Calculated properties

formula, symmetry, case, theory, remark, result
wurtzite GaN, P63mc, "B on Ga's site next to interstitial N, charge +1, spin 1, about Cs symmetry, nucleus: N with 1 N at 1.27 Å and 2 Ga at 1.96 Å, part of the defect, 1.27 Å from the atom with the most spin", r2SCAN on HSE06 geometries, in a test radical the isotropic part was over 25% off the all-electron value, isotropic ¹⁴N hfcc 22.2 MHz; ¹⁴N dipolar HFCC A_dip (A∥ = A_iso + 2A_dip) 12.4 MHz
β-silicon nitride, -, "Au_Si, μ_tot(q = -1) = 0 μB, μ_tot(q = -2) = 1 μB, q = -1 in a metastable atomic configuration", HISS + one-dimensional multiphonon theory with HSE06 coupling, "a lower electronic state was found; from an extrapolated curve; other routes probably dominate; such values missed their lab check badly, and real capture can be far faster", "direct multiphonon hole capture cross-section at room temperature, charge state -2 1.6e-21 cm²"
"H/Ge(110) surface, H-covered everywhere but the reaction site", -, "reaction Si2H6(g) → Si2H5* + H* (dissociative adsorption) at two bonded surface atoms (bare Ge and bare Ge), 1.36 nm² surface cell", RPBE//r2SCAN+rVV10, r2SCAN+rVV10 missed its lab check on barriers, "activation barrier from the adsorbed state 0.78 eV; energy of the transition state above the separated reactants 1.02 eV; reverse barrier 1.69 eV; overall reaction barrier, maximum energy rise from any state to a subsequent state 1.02 eV"
a-AlN, -, "one Ar atom, closest guest–host pair Ar···Al at 2.11 Å, in one cell's bottleneck centred 1.41 Å from the nearest atom of the glass without the guest", transition-state theory on r2SCAN+rVV10, "not checked against measurements; a learned potential made the glass; bonds of the glass change; one of the path's saddles is unconfirmed, so the barrier may be too low; a lower path may be missing; uncertain by an order of magnitude or more; a real film may be far more permeable", "log₁₀ gas permeability in mol·m/(m²·s·Pa), that cell, dilute limit, 25 °C -126.5; log₁₀ gas permeability in mol·m/(m²·s·Pa), that cell, dilute limit, 200 °C -85.1; log₁₀ gas permeability in mol·m/(m²·s·Pa), that cell, dilute limit, 400 °C -64.1"
Cl2 adsorbed on bare InP(110), -, "coverage 0.68 per nm², intact", RPBE-D3//r2SCAN+rVV10, "the same calculation in r2SCAN+rVV10 missed its lab check; at best metastable, as a reacted form is lower in r2SCAN+rVV10", E_ads (negative for stable adsorption) -0.51 eV
the reaction NH3* → NH2* + H* on Cu(111), -, -, RPBE//rev-vdW-DF2, not checked against measurements, ΔE of reaction with adsorbates at infinite separation 0.71 eV
isolated neutral He–Ir atom pair, -, "lowest electronic state found, relative to the separated-atom limit", scalar-relativistic MP2, not checked against measurements, interaction energy at a separation of 0.35 Å 692.6 eV; interaction energy at a separation of 0.4 Å 487.7 eV; interaction energy at a separation of 0.45 Å 349.4 eV; interaction energy at a separation of 0.5 Å 254.0 eV
CdTe (cadmium telluride), "F-43m, cubic", "coherent twin boundary on (111), rotational twin, out-of-plane strain of −3%, with the work done against the resulting stress, held constant, included", r2SCAN, not checked against measurements, fault energy per unit area 6.8 mJ/m²
amorphous InGaZnO4 with a low mass density of 5.24 g cm⁻³, -, "10 non-hydroxyl O atoms (those within 4 Å of the defect) at interstitial H (charge +1; as a hydroxyl; nearest metals In at 2.6 Å, In at 2.6 Å, In at 2.9 Å, Ga at 3.1 Å and In at 3.1 Å)", r2SCAN, "not checked against measurements; a learned potential made the glass; without the cell's charged background, about 0.2 eV higher per unit of positive charge", "average O 1s XPS binding-energy shift (initial-state approximation, referenced to the same atoms without the defect) 0.11 eV"
the gas-phase dissociative ionization e⁻ + SOF4 → SOF3⁺ + F + 2 e⁻, -, -, r2SCAN-D4//ωB97X-D3(BJ), not checked against measurements, reaction threshold energy from thermochemistry at 0 K 12.43 eV
superlattice of alternating (001) layers of anatase TiO2 and ZrO2, -, "1 and 1 cation planes in turn, stress-free, space group C2, the ideal anatase cell's axes a ≤ b, single domain at 0 K and fixed strain", LDA, "the same calculation in r2SCAN+rVV10 missed its lab check; the cell is polar, so this may be a frozen ferroelectric's response", Tr(ε_static)/3 42.4; static k value (out of plane) 23.8; static κ along the a axis 51.5; static dielectric constant along b 51.5; static relative permittivity along the c axis 24.1
low quartz (silicon dioxide), -, "V_O-Hf_Si complex, charge +1, spin 1/2, about C1 symmetry, nucleus: O with 2 Si at 1.60 to 1.62 Å, 3.84 Å from the atom with the most spin", PBEsol on HSE06 geometries, this charge is never the stable one, ¹⁷O isotropic hyperfine coupling constant -3.34 MHz; b(¹⁷O) in A∥ = a + 2b -0.92 MHz; ¹⁷O nuclear quadrupole coupling e²Qq/h -5.10 MHz; net spin within the atom's Voronoi cell 0.005 electrons
IrAl, Pm-3m, "free-standing 0.85 nm thick (110) film, 4 atomic layers", RPBE on rescaled r2SCAN geometries, -, N(EF) 0.429 states/(eV atom)
the gas-phase dissociative electron attachment e⁻ + GeMeCl3 → GeCl3 + CH3⁻, -, -, r2SCAN-D4//ωB97X-D3(BJ), not checked against measurements, reaction threshold energy from thermochemistry at 0 K 3.19 eV
a-Al2O3 (7.2 OH/nm²), -, "1-hexene adsorbed, 1.11 nm² supercell, gas pressure 10 Pa", transition-state theory on HSE06-D3(BJ)//r2SCAN+rVV10, not checked against measurements; one patch of a glass that a learned potential made; the slab has a lower form, "log10 of the equilibrium fractional coverage by the intact molecule at 250 °C, ignoring reactions -5.3"
3C-SiC, F-43m, "As on C's site, charge +1", PBEsol, -, onsite force constant Φii of the arsenic atom along any direction 24.9 eV/Å²